Simulation summary

substrate-free Hf0.5Zr0.5O2 film 6 cation layers thick, cut parallel to the (010) plane of the monoclinic P21/c crystal, Hf/Zr/Hf/Zr plane sequence, 2 substitutional NH on O sites per side per 27 Å² cell by one-shot HSE06 on r2SCAN+rVV10 orbitals and geometries (remark: not checked against measurements; sensitive to the arrangement of H; the k-mesh can miss a band edge) => ionisation energy I (mean of top and bottom faces) 6.30 eV, electron affinity averaged over both surfaces 1.39 eV, calculated band-gap energy (counting any surface states) 4.9 eV
slab model of the orthorhombic Pca21 Hf0.5Zr0.5O2 (001) surface (free-standing, 6 cation layers), polar axis c, Hf and Zr in alternate planes, 1×2 cell, with 2 × (OH⁻ added on the positive face and H⁺ added on the negative face), doped with 1 Sr for Hf and 1 O vacancy per 53 Å² cell, dopants in the outermost cation layer at the polarization's negative face by r2SCAN+rVV10 (remark: not checked against measurements; sensitive to the arrangement of H; the k-mesh can miss a band edge) => ionization energy at the positive polar face 6.74 eV, ionization energy of the negative polar surface 6.53 eV, EA of the positively polarized surface 2.64 eV, EA (negative polar face) 2.43 eV, calculated band-gap energy (counting any surface states) 4.1 eV
a free-standing (100) film of 4 cation layers cut from rutile (P42/mnm) SnO2, bare by r2SCAN+rVV10 (remark: the same calculation in HSE06 missed its lab check; the k-mesh can miss a band edge) => depth of the bulk valence band maximum below the average of the two surface vacuum levels 8.32 eV
slab model of the orthorhombic Pca21 ZrO2 (111) surface (free-standing, 5 cation layers), unpassivated film, in-plane lattice biaxially strained by -3%, c is the polar axis, surface names follow its pre-relaxation polarization by one-shot HSE06 on r2SCAN+rVV10 orbitals and geometries (remark: not checked against measurements; the film left that phase as it relaxed, and what it became depends on the search; the k-mesh can miss a band edge) => ionization energy at the positive polar face 8.18 eV, ionization energy of the negative polar surface 8.18 eV, EA of the positively polarized surface 2.60 eV, EA (negative polar face) 2.60 eV, calculated band-gap energy (counting any surface states) 5.6 eV
substrate-free (001) film of beta-Ga2O3 (C2/m) made up of 6 cationic layers, indexed on a 12.2 × 3.0 × 5.8 Å cell, 2×1 cell, with 1 × (O replaced by 2 F) on each face per 37 Å² cell by r2SCAN+rVV10 (remark: the same calculation in HSE06 missed its lab check; the k-mesh can miss a band edge) => depth of the bulk valence band maximum below the average of the two surface vacuum levels 8.59 eV
I41/amd TiO2 (anatase) as a freestanding (101) slab 4 cation layers thick, 2×1 cell, with 1 × (O replaced by 2 F) on each face per 39 Å² cell by one-shot HSE06 on r2SCAN+rVV10 orbitals and geometries (remark: this method missed its lab check; the k-mesh can miss a band edge) => depth of the bulk valence band maximum below the average of the two surface vacuum levels 9.48 eV
a free-standing (101) film of 5 cation layers cut from non-polar orthorhombic (Pbcn) HfO2, indexed on a 4.9 × 5.7 × 5.2 Å cell, bare by HSE06 on r2SCAN+rVV10 geometries (remark: not checked against measurements; the k-mesh can miss a band edge) => ionisation energy I (mean of top and bottom faces) 7.03 eV, electron affinity averaged over both surfaces 1.89 eV, calculated band-gap energy (counting any surface states) 5.1 eV
free-standing rs-MgO(110) (bulk space group Fm-3m, thickness of 5 cation layers), clean surface by one-shot HSE06 on r2SCAN+rVV10 orbitals and geometries (remark: not checked against measurements; the k-mesh can miss a band edge) => ionisation energy I (mean of top and bottom faces) 5.66 eV, electron affinity averaged over both surfaces 2.28 eV, calculated band-gap energy (counting any surface states) 3.4 eV
free-standing (100) film of 5 cation layers cut from body-centred tetragonal (P42/mnm) ZnO, indices in the a, b, c = 5.5, 5.5, 3.3 Å setting, adsorbate-free by r2SCAN+rVV10 (remark: the same calculation in HSE06 missed its lab check; the k-mesh can miss a band edge) => depth of the bulk valence band maximum below the average of the two surface vacuum levels 6.06 eV
a free-standing (11-20) film of 10 cation layers cut from wurtzite (P63mc) GaN, at +2% biaxial strain, bare by r2SCAN+rVV10 (remark: not checked against measurements; the k-mesh can miss a band edge) => ionisation energy I (mean of top and bottom faces) 6.11 eV, electron affinity averaged over both surfaces 4.09 eV, calculated band-gap energy (counting any surface states) 2.0 eV
(100)-cut slab of θ-Al2O3 (C2/m) with 6 cationic layers and vacuum on both sides, indices in the a, b, c = 11.8, 2.9, 5.6 Å setting, adsorbate-free by HSE06 on r2SCAN+rVV10 geometries (remark: this method missed its lab check; the k-mesh can miss a band edge) => depth of the bulk valence band maximum below the average of the two surface vacuum levels 7.81 eV
free-standing (01-11) film of 6 cation layers cut from hexagonal (P-3m1) La2O3, indices based on a 3.9 × 3.9 × 6.1 Å unit cell, -2% in-plane biaxial strain, no adsorbates by HSE06 on r2SCAN+rVV10 geometries (remark: not checked against measurements; the k-mesh can miss a band edge) => ionisation energy I (mean of top and bottom faces) 5.79 eV, electron affinity averaged over both surfaces 1.03 eV, calculated band-gap energy (counting any surface states) 4.8 eV